Q: What does a collision-limit estimate on PBE0-D3(BJ) give for the gas-phase reaction HfBr(NMe2)3 → HfBr(NMe2)2 + NMe2 (remark: not checked against measurements)?
A: The upper-bound log10 k(p→∞) at 200 °C, with k in s⁻¹ is -22.1, the upper-bound log10 k(p→∞) at 300 °C, with k in s⁻¹ is -14.7 and the upper-bound log10 k(p→∞) at 400 °C, with k in s⁻¹ is -9.5.

Q: What does a collision-limit estimate on ωB97M(2)//PBE0-D3(BJ) give for the gas-phase reaction ScCl → Sc + Cl (remark: not checked against measurements; a ground state's spin is unsure)?
A: The upper-bound log10 k(p→∞) at 200 °C, with k in s⁻¹ is -31.8, the upper-bound log10 k(p→∞) at 300 °C, with k in s⁻¹ is -23.5 and the upper-bound log10 k(p→∞) at 400 °C, with k in s⁻¹ is -17.7.

Task: estimate the a collision-limit estimate on r2SCAN-D4//PBE0-D3(BJ) result for the gas-phase reaction [CaMe2]2 → 2 CaMe2 (remark: not checked against measurements).
Answer: upper-bound log10 k(p→∞) at 200 °C, with k in s⁻¹ -6.2, upper-bound log10 k(p→∞) at 300 °C, with k in s⁻¹ -1.9 and upper-bound log10 k(p→∞) at 400 °C, with k in s⁻¹ 1.1

Task: estimate the a collision-limit estimate on ωB97M(2)//PBE0-D3(BJ) result for the gas-phase reaction AlMe2(NCO) → AlMe2 + NCO (remark: not checked against measurements).
Answer: upper-bound log10 k(p→∞) at 200 °C, with k in s⁻¹ -40.7, upper-bound log10 k(p→∞) at 300 °C, with k in s⁻¹ -30.4 and upper-bound log10 k(p→∞) at 400 °C, with k in s⁻¹ -23.2

Q: What does a collision-limit estimate on r2SCAN-D4//PBE0-D3(BJ) give for the gas-phase reaction Hf(NH2)(NMe2)3 → Hf(NMe2)3 + NH2 (remark: not checked against measurements)?
A: The upper-bound log10 k(p→∞) at 200 °C, with k in s⁻¹ is -29.0, the upper-bound log10 k(p→∞) at 300 °C, with k in s⁻¹ is -20.9 and the upper-bound log10 k(p→∞) at 400 °C, with k in s⁻¹ is -15.3.

Q: What does a collision-limit estimate on PBE0-D3(BJ) give for the gas-phase reaction [InPh3]2 → 2 InPh3 (remark: not checked against measurements)?
A: The upper-bound log10 k(p→∞) at 200 °C, with k in s⁻¹ is 9.3, the upper-bound log10 k(p→∞) at 300 °C, with k in s⁻¹ is 11.1 and the upper-bound log10 k(p→∞) at 400 °C, with k in s⁻¹ is 12.5.

Task: estimate the a collision-limit estimate on ωB97M(2)//PBE0-D3(BJ) result for the gas-phase reaction SiI → Si + I (remark: not checked against measurements).
Answer: upper-bound log10 k(p→∞) at 200 °C, with k in s⁻¹ -17.6, upper-bound log10 k(p→∞) at 300 °C, with k in s⁻¹ -11.9 and upper-bound log10 k(p→∞) at 400 °C, with k in s⁻¹ -8.0

Q: What does a collision-limit estimate on ωB97M-V//PBE0-D3(BJ) give for the gas-phase reaction GaHMe2 → GaHMe + Me (remark: not checked against measurements)?
A: The upper-bound log10 k(p→∞) at 200 °C, with k in s⁻¹ is -16.8, the upper-bound log10 k(p→∞) at 300 °C, with k in s⁻¹ is -10.6 and the upper-bound log10 k(p→∞) at 400 °C, with k in s⁻¹ is -6.3.